Simulation summary

With r²SCAN, we obtain for orthorhombic SrAgIn (space group Imm2) an interband imaginary permittivity ε″ at 0.5 eV of 30, an interband imaginary permittivity ε″ at 0.75 eV of 20, an interband imaginary permittivity ε″ at 1 eV of 20, an interband imaginary permittivity ε″ at 1.25 eV of 36, an interband imaginary permittivity ε″ at 1.5 eV of 30 and an interband imaginary permittivity ε″ at 2 eV of 20.

With r²SCAN, we obtain for orthorhombic Ca2CuGe3 (space group Fmmm) an interband imaginary permittivity ε″ at 3 eV of 14 and an interband imaginary permittivity ε″ at 5 eV of 6.9.

Calculations on tetragonal Mg5Ag4In4 (space group I4/m) with r²SCAN yield an interband imaginary permittivity ε″ at 3 eV of 5.6 and an interband imaginary permittivity ε″ at 5 eV of 1.0.

Calculations on tetragonal Ba2Rh3IrSn4 (space group P-4m2) with r²SCAN yield an interband imaginary permittivity ε″ at 0.5 eV of 74, an interband imaginary permittivity ε″ at 0.75 eV of 46, an interband imaginary permittivity ε″ at 1 eV of 42, an interband imaginary permittivity ε″ at 1.25 eV of 28, an interband imaginary permittivity ε″ at 1.5 eV of 15 and an interband imaginary permittivity ε″ at 2 eV of 14.

With r2SCAN+rVV10, we obtain for orthorhombic Sn3TeSe2 (space group Immm) an interband imaginary permittivity ε″ at 3 eV of 17 and an interband imaginary permittivity ε″ at 5 eV of 3.3.

Calculations on tetragonal La2Pd4Zn3Al (space group P-4m2) with r²SCAN yield an interband imaginary permittivity ε″ at 0.5 eV of 105, an interband imaginary permittivity ε″ at 0.75 eV of 57, an interband imaginary permittivity ε″ at 1 eV of 38, an interband imaginary permittivity ε″ at 1.25 eV of 23, an interband imaginary permittivity ε″ at 1.5 eV of 19 and an interband imaginary permittivity ε″ at 2 eV of 13.

With r²SCAN, we obtain for Ti3FeNi2 (space group P4/mmm) an interband imaginary permittivity ε″ at 3 eV of 21 and an interband imaginary permittivity ε″ at 5 eV of 12.

Calculations on trigonal Pd2Pt3Zn4 (space group P-3m1) with r²SCAN yield an interband imaginary permittivity ε″ at 0.5 eV of 73, an interband imaginary permittivity ε″ at 0.75 eV of 67, an interband imaginary permittivity ε″ at 1 eV of 40, an interband imaginary permittivity ε″ at 1.25 eV of 27, an interband imaginary permittivity ε″ at 1.5 eV of 21 and an interband imaginary permittivity ε″ at 2 eV of 14.

Calculations on HfSbSe4 (space group C2/m) with r2SCAN+rVV10 yield an interband imaginary permittivity ε″ at 3 eV of 4.7 and an interband imaginary permittivity ε″ at 5 eV of 10.

With r²SCAN, we obtain for orthorhombic Ca7Sn3O2 (space group Cmmm) an interband imaginary permittivity ε″ at 0.5 eV of 20, an interband imaginary permittivity ε″ at 0.75 eV of 10, an interband imaginary permittivity ε″ at 1 eV of 8.1, an interband imaginary permittivity ε″ at 1.25 eV of 8.7, an interband imaginary permittivity ε″ at 1.5 eV of 9.3 and an interband imaginary permittivity ε″ at 2 eV of 12.

With r²SCAN, we obtain for Hf2IrZn (space group P4/mmm) an interband imaginary permittivity ε″ at 3 eV of 12 and an interband imaginary permittivity ε″ at 5 eV of 13.

With r²SCAN, we obtain for hexagonal Au2Ge3 (space group P6_3/mmc) an interband imaginary permittivity ε″ at 0.5 eV of 137, an interband imaginary permittivity ε″ at 0.75 eV of 81, an interband imaginary permittivity ε″ at 1 eV of 53, an interband imaginary permittivity ε″ at 1.25 eV of 41, an interband imaginary permittivity ε″ at 1.5 eV of 36 and an interband imaginary permittivity ε″ at 2 eV of 23.

Calculations on orthorhombic TaPt2 (space group Cmcm) with r²SCAN yield an interband imaginary permittivity ε″ at 0.5 eV of 3.4, an interband imaginary permittivity ε″ at 0.75 eV of 3.0, an interband imaginary permittivity ε″ at 1 eV of 9.2, an interband imaginary permittivity ε″ at 1.25 eV of 10, an interband imaginary permittivity ε″ at 1.5 eV of 8.5 and an interband imaginary permittivity ε″ at 2 eV of 15.

Calculations on orthorhombic V2Ni5Ru (space group Pbam) with r²SCAN yield an interband imaginary permittivity ε″ at 3 eV of 26 and an interband imaginary permittivity ε″ at 5 eV of 6.9.

Calculations on monoclinic Pd8GaGe2 (space group C2/m) with r²SCAN yield an interband imaginary permittivity ε″ at 3 eV of 10 and an interband imaginary permittivity ε″ at 5 eV of 6.6.

Calculations on tetragonal Mg2TiIn4 (space group I4/mmm) with r²SCAN yield an interband imaginary permittivity ε″ at 0.5 eV of 15, an interband imaginary permittivity ε″ at 0.75 eV of 22, an interband imaginary permittivity ε″ at 1 eV of 26, an interband imaginary permittivity ε″ at 1.25 eV of 34, an interband imaginary permittivity ε″ at 1.5 eV of 33 and an interband imaginary permittivity ε″ at 2 eV of 32.

Calculations on monoclinic Nb3CS3 (space group P2_1/m) with r²SCAN yield an interband imaginary permittivity ε″ at 3 eV of 9.8 and an interband imaginary permittivity ε″ at 5 eV of 11.

Calculations on Ba2Mg4Ga3Al (space group P-4m2) with r²SCAN yield an interband imaginary permittivity ε″ at 0.5 eV of 54, an interband imaginary permittivity ε″ at 0.75 eV of 35, an interband imaginary permittivity ε″ at 1 eV of 27, an interband imaginary permittivity ε″ at 1.25 eV of 15, an interband imaginary permittivity ε″ at 1.5 eV of 9.0 and an interband imaginary permittivity ε″ at 2 eV of 14.

Calculations on HfRhIrSn (space group I-4m2) with r²SCAN yield an interband imaginary permittivity ε″ at 3 eV of 25 and an interband imaginary permittivity ε″ at 5 eV of 14.

With r2SCAN+rVV10, we obtain for tetragonal Cu3InTe4 (space group P-4m2) an interband imaginary permittivity ε″ at 3 eV of 4.8 and an interband imaginary permittivity ε″ at 5 eV of 11.

With r²SCAN, we obtain for orthorhombic BaRh2AsP (space group Cmcm) an interband imaginary permittivity ε″ at 0.5 eV of 63, an interband imaginary permittivity ε″ at 0.75 eV of 36, an interband imaginary permittivity ε″ at 1 eV of 20, an interband imaginary permittivity ε″ at 1.25 eV of 18, an interband imaginary permittivity ε″ at 1.5 eV of 13 and an interband imaginary permittivity ε″ at 2 eV of 10.

Calculations on tetragonal Ca2Rh5AlSi2 (space group P4/mbm) with r²SCAN yield an interband imaginary permittivity ε″ at 3 eV of 9.3 and an interband imaginary permittivity ε″ at 5 eV of 7.7.

With r²SCAN, we obtain for monoclinic TiPd2Cu2 (space group C2/m) an interband imaginary permittivity ε″ at 3 eV of 23 and an interband imaginary permittivity ε″ at 5 eV of 6.1.

Calculations on tetragonal Hf5Ru4Ag (space group P4/mmm) with r²SCAN yield an interband imaginary permittivity ε″ at 3 eV of 14 and an interband imaginary permittivity ε″ at 5 eV of 13.